[r²SCAN+D3(BJ)] BiSeO3Cl [P212121], Al substituting for Se, 1 in 4: net magnetic moment of the simulation cell (spin only) = 1 μB, max. atomic spin moment ms = 0.279 μB
[N12] tetragonal In3S4 [I41/amd, No. 141], Ni replacing In (6-fold site), 1 in 12 (remark: doubtful): net magnetic moment of the simulation cell (spin only) = 0.210 μB, max. atomic spin moment ms = 0.161 μB